Computed values

HSE gives a (001) slab of Sr3SiO5 in P4/ncc (terminated by a half layer of Sr, with O beneath, from the bulk band edges) an ionization potential (IP) of 2.82 eV. HSE predicts that a (011) slab of β-GeSe2 in P21/c (terminated by 2 Se, with Se, Se, Ge and 2 Ge beneath, from the bulk band edges) has an ionization potential (IP) of 6.30 eV. HSE gives a (101) slab of tetragonal AgGaS2 (S-terminated, with Ga beneath, from the bulk band edges) an ionization potential (IP) of 6.60 eV. HSE gives a (001) slab of Cu2BeGeTe4 in I-4 (terminated by a half layer of CuGe, with 2 Te beneath, from the bulk band edges) an ionization potential (IP) of 4.80 eV. HSE gives the (100) surface of ThGeO4 in I41/amd (ending in O over ThGeO2, from the bulk band edges) an ionization potential (IP) of 8.34 eV. r²SCAN+rVV10 predicts that a (10-1) slab of Sn2TeSe6 in C2/m (Se-terminated, with a half layer of Se, Te, a half layer of Se and Sn beneath, from the bulk band edges) has an ionization potential (IP) of 5.73 eV. r²SCAN predicts that a (010) slab of SrCaLaBiO6 in Pc (O-terminated, with O and SrO beneath, from the bulk band edges) has an ionization potential (IP) of 6.24 eV. r²SCAN gives the (001) surface of YAl7N8 in Cm (ending in YAlN2 over Al2N2, from the bulk band edges) an ionization potential (IP) of 3.40 eV. HSE predicts that a (001) slab of C13H10CdFNO5 in P-1 (H-terminated, with CHF, 2 C and 2 C beneath, from the bulk band edges) has an ionization potential (IP) of 6.64 eV. HSE predicts that a (10-10) slab of Ba3TeS2 in P-3m1 (terminated by a half layer of BaTe, with BaS beneath, from the bulk band edges) has an ionization potential (IP) of 4.68 eV. HSE predicts that a (011) slab of CuGaSeS in I212121 (Cu-terminated, with Se beneath, from the bulk band edges) has an ionization potential (IP) of 5.66 eV. r²SCAN predicts that a (010) slab of RuP2O7 in P-1 (O-terminated, with O beneath, from the bulk band edges) has an ionization potential (IP) of 8.73 eV. HSE gives the (001) surface of ReOF4 in C2/c (ending in F (out of ReF2) over O, F, Re, 2 F, F, F, ReF (out of ReF2), F, O, O, F, ReF2, O, F, F, Re, F, 2 F, 2 F, F, Re, F, F, O, ReF2 and F, from the bulk band edges) an ionization potential (IP) of 8.05 eV. r²SCAN predicts that a (001) slab of BaLa2CoS5 in I4/mcm (terminated by a half layer of S, with La2S beneath, from the bulk band edges) has an ionization potential (IP) of 5.92 eV. r²SCAN predicts that a (110) slab of MnAlSi in I4mm (MnAlSi-terminated, with MnAlSi beneath, from the bulk band edges) has an ionization potential (IP) of 4.37 eV. r²SCAN+rVV10 predicts that a (100) slab of defect chalcopyrite HgAl2Te4 (Te-terminated, with a half layer of Te and HgAl2 beneath, from the bulk band edges) has an ionization potential (IP) of 5.99 eV. r²SCAN+rVV10 predicts that a (110) slab of ZrSe3 in Cmcm (Se-terminated, with Se and Zr beneath, from the bulk band edges) has an ionization potential (IP) of 5.23 eV. r²SCAN predicts that a (011) slab of Ba2TiO4 in P21/c (O-terminated, with O and Ba beneath, from the bulk band edges) has an ionization potential (IP) of 5.08 eV. r²SCAN predicts that the (100) surface of Cu2Sc2O5 in Pna21 (ending in O over Cu, Sc and O, from the bulk band edges) has an ionization potential (IP) of 5.80 eV. HSE gives a (001) slab of Bi2O2Te in I4/mmm (terminated by a half layer of Te, with Bi beneath, from the bulk band edges) an ionization potential (IP) of 5.00 eV. r²SCAN+U gives the (111) surface of Ni4TiGeO8 in F-43m (ending in half a plane of Ni over 4 O and Ti, from the bulk band edges) an ionization potential (IP) of 5.02 eV. r²SCAN gives a (110) slab of Ba2CePtO6 in Fm-3m (terminated by 2 O, with Ba2CePtO2 beneath, from the bulk band edges) an ionization potential (IP) of 5.85 eV. HSE gives a (111) slab of Ca2GaNbO6 in C2/m (terminated by 2 O, with O beneath, from the bulk band edges) an ionization potential (IP) of 7.61 eV. r²SCAN+rVV10 predicts that a (001) slab of Ca2SbF in Cmce (terminated by a half layer of Ca, with F beneath, from the bulk band edges) has an ionization potential (IP) of 1.96 eV.